DFT results

Task: estimate the HLE17 result for Co2Ir3Mo [P-6m2, #187].
Answer: net spin moment 0.73 μB/atom

Task: estimate the HSE12s result for Ba2Ga4Hg3Pd [P-4m2, #115] (with the lattice vectors of Ba2PdAu3Ga4).
Answer: calculated VBM–CBM gap 0.00 eV

Q: What does PBEsol give for AuCaPd [Imma, #74] (with the lattice vectors of CaPdCu)?
A: The mean nearest-neighbor separation is 2.735 angstrom and the avg. NN distance at the Au site (6 neighbors) is 2.602 angstrom.

Q: What does r2SCAN+D3(BJ) give for tetrachlorogermane [I-42m, #121] (6 GPa) (remark: doubtful)?
A: The directional harmonic mean hole mass ⟨1/mh*⟩⁻¹ is 1.485 m_0.

Task: estimate the LDA result for Ge3NiPt2Zr3 [P3m1, #156] ((11-20) in-plane biaxial strain of -1%).
Answer: calculated VBM–CBM gap 0.84 eV

Q: What does LDA give for RuScTa [Pmmm, #47] (with the lattice vectors of HfScRu)?
A: The density of states within about 0.4 eV of the Fermi energy is 0.856 states/eV per atom.

Task: estimate the PBEsol result for As2Pd4Sb2Zr3 [I-42m, #121].
Answer: electron band mass 0.27 m_0

Q: What does r2SCAN give for Sr2Sb2O7 [C2/m]?
A: The electron band mass is 0.50 m_0.

Q: What does SevenNet-l3i5 (machine-learned potential) give for FeGaNi2 [P4/mmm, #123] (2.5 GPa)?
A: The V/N is 11.7 Å^3/atom.

Task: estimate the LAK result for S2SeSn5Te2 [I4mm, #107].
Answer: ΔEf -0.26 eV atom⁻¹

Task: estimate the SevenNet-0 (machine-learned potential) result for Pd2TiZr [P4/mmm, #123] ((001) in-plane biaxial strain of -0.5%).
Answer: V/N 17.6 Å^3/atom

Q: What does HLE17 give for Mo6Ru7 [R-3m, #166] (with the lattice vectors of Mo6Co7)?
A: The density of states within about 0.4 eV of the Fermi energy is 1.021 states/eV per atom.

Task: estimate the GW (G0W0@HSE06) result for AsCuLiRb [P21/m, #11] ((001) in-plane biaxial strain of +3%).
Answer: calculated Eg (direct) 1.735 eV

Q: What does PET-MAD-S 1.6 (machine-learned potential) give for AsB4PSb2 [Pmm2, #25]?
A: The ΘD (elastic) is 588.1 K.

Q: What does PBEsol give for CoFe9Mn2 [P-6m2, #187] (remark: doubtful)?
A: The density of states within about 0.4 eV of the Fermi energy is 1.298 states/eV per atom.

Task: estimate the PBEsol+DMFT result for BV2 [I4/mcm, #140] (20 GPa).
Answer: highest long-lived on-site d-electron moment in the paramagnetic (PM) phase 0.097 Bohr magnetons, largest instantaneous d-shell magnetic moment 1.790 Bohr magnetons and mass enhancement m*/m 1.187